DFT results

HSEsol predicts that Cu<sub>2</sub>KCsC<sub>4</sub> (P4/mmm, no. 123) has a computed smallest direct gap of 3.033 eV.
HSE06 gives PdNiGe<sub>2</sub> (P2<sub>1</sub>/m, no. 11) a volume of 14 Å³ per atom.
HSE06 gives a freestanding sheet of Mo<sub>2</sub>WS<sub>6</sub> (+1.5% in-plane biaxial strain) a computed band gap of 1.8 eV.
SCAN gives CrRh (Pm-3m) a density of states within about 0.2 eV of the Fermi level of 0.965 states/eV per atom, a mean Fermi velocity of 3.981 10⁵ m/s, a spin polarisation near the Fermi level of 75.17 % and a largest spin moment on one atom of 2.755 μB.
PBEsol gives Al<sub>5</sub>Ni<sub>4</sub>Ru (P4/mmm, no. 123) (ε_[001] = +0.75%, uniaxial) a volume of 12 Å³ per atom.
HSE06 gives Ga<sub>2</sub>In<sub>2</sub>S<sub>3</sub>Te (Pm, no. 6) a computed band gap of 1.7 eV.
PBEsol predicts that NaO (Cmce, no. 64) has a bulk modulus of 48 GPa.
PBEsol predicts that Ga<sub>2</sub>Ca<sub>5</sub>P<sub>4</sub> (Cmce, no. 64) (under 2 GPa) has a density of states within about 0.4 eV of the Fermi level of 0.215 states/eV per atom.
PBEsol predicts that ordered Mg<sub>0.5</sub>Zn<sub>0.5</sub>S (P-4m2, no. 115) (under biaxial strain of -0.75% in the (001) plane) has a lattice constant a of 3.853 Å, a lattice constant c of 5.585 Å, a density of 3.081 g/cm³, a mean distance to the nearest neighbour of 2.357 Å, a shortest distance from Zn to its first shell of neighbours of 2.334 Å and a longest distance from Zn to its first shell of neighbours of 2.334 Å.
PBEsol gives Sr3CaZr4O12 (P-42m) a volume of 14 Å³ per atom.
r²SCAN gives VFe4AlSi2 (R3m) (R3m order with 50% unlike pairs) an energy relative to the R-3m order with 100% unlike pairs of 39.83 meV/atom.
PBEsol gives ordered CaS<sub>0.25</sub>Se<sub>0.75</sub> (Cmmm, no. 65) a bulk modulus of 54 GPa.
HSE06 predicts that Ni<sub>2</sub>N (P4<sub>2</sub>/mnm, no. 136) has a computed band gap of 0.0 eV.
LDA predicts that MoZnO<sub>4</sub> (C2/c, no. 15) (remark: doubtful) has a hole mass (harmonic mean over directions) of 1.498 m_e.
HSE06 predicts that RhLiCs<sub>2</sub>F<sub>6</sub> (Fm-3m, no. 225) (at the lattice parameters of Rb<sub>2</sub>LiRhF<sub>6</sub>) has an onset of strong absorption (10 per μm) of 7.493 eV, a reflectance at 589 nm of 5.871 %, a refractive index at 589 nm of 1.640, an extinction coefficient at 589 nm of 0.000, a refractive index at 193 nm of 1.866 and an extinction coefficient at 193 nm of 0.000.
HSEsol gives CoOs<sub>4</sub>Hf<sub>5</sub> (P4/mmm, no. 123) a density of states within about 0.2 eV of the Fermi level of 0.203 states/eV per atom.
TPSS predicts that MoP<sub>2</sub> (Cmc2<sub>1</sub>, no. 36) has a density of states within about 0.2 eV of the Fermi level of 0.171 states/eV per atom.
PBEsol predicts that CuPd<sub>8</sub> (I4/mmm, no. 139) has an elastic constant C33 of 246.1 GPa, an elastic constant C44 of 89.16 GPa, a Poisson's ratio (Hill average) of 0.360, a longitudinal speed of sound in a polycrystal of 4.885 km/s, a transverse speed of sound in a polycrystal of 2.281 km/s and an elastic Debye temperature of 315.5 K.
rev-vdW-DF2 gives beta-PbO (Pbcm) (+1.2% biaxial strain in the (100) plane) an energy relative to the unstrained cell of 1.274 meV/atom and a mean in-plane stress, positive in tension of 1.049 GPa.
SevenNet-l3i5 (machine-learned potential) predicts that Ce2FeO4 (I4/mmm, tetragonal) (remark: doubtful: it relaxed to a cell whose proportions differ from the given one's by over 8%) has a volume of 14 Å³ per atom.
optB88-vdW predicts that Ti2PtSiGe (I4/m) (remark: doubtful: it includes the strain energy of another functional's geometry) has an energy of formation of -0.7 eV per atom.
GLLB-SC gives CaRb<sub>2</sub>Se<sub>2</sub>O<sub>8</sub> (R-3m, no. 166) (under biaxial strain of -2.25% in the (0001) plane) a hole mass (harmonic mean over directions) of 5.094 m_e.
r²SCAN+D4+SOC predicts that C<sub>2</sub>N<sub>2</sub>O<sub>2</sub>Se (Pnma, no. 62) (under 1 GPa) has a hole mass (harmonic mean over directions) of 4.681 m_e.
r²SCAN+rVV10 predicts that Ir<sub>6</sub>MnMo (P-6m2, no. 187) (remark: not the ground state) has a density of states within about 0.2 eV of the Fermi level of 0.716 states/eV per atom, a spin polarisation near the Fermi level of 45.68 % and a largest spin moment on one atom of 3.522 μB.
GLLB-SC gives monoclinic ScOF a computed smallest direct gap of 7.817 eV.
N12 predicts that LaAg2AlPb (I4mm) (I4mm order with 50% unlike pairs) has a computed band gap of 0.0 eV.
HSE06 predicts that MoHf<sub>3</sub>S<sub>5</sub>Te<sub>3</sub> (P3m1, no. 156) has a computed band gap of 0.0 eV.
MACE-MPA-0+D3(BJ) (machine-learned potential) gives FeYSr<sub>2</sub>O<sub>6</sub> (Fm-3m, no. 225) a volume of 13 Å³ per atom.
TM predicts that FeBe<sub>5</sub> (F-43m, no. 216) (ε_[001] = +3%, uniaxial) has a net moment of 0.3 μB per atom.
DD-RSH-CAM gives C<sub>7</sub>H<sub>6</sub>N<sub>2</sub> (P2<sub>1</sub>, no. 4) a computed band gap of 5.9 eV.
PBEsol predicts that Ag<sub>3</sub>CrTe<sub>4</sub> (P-43m, no. 215) has an energy of formation of 0.0 eV per atom.
PBEsol gives NiZn<sub>2</sub>Ag<sub>3</sub>Na<sub>3</sub>O<sub>6</sub> (P31m, no. 157) a spin polarisation near the Fermi level of -45.99 % and a largest spin moment on one atom of 1.661 μB.